Calculated properties

ordered Mg₀.₅Zn₀.₅Se [P3m1, no. 156]
functional: r2SCAN and r2SCAN+rVV10
ordinary refractive index: 2.297
refractive index nc (E ∥ c): 2.272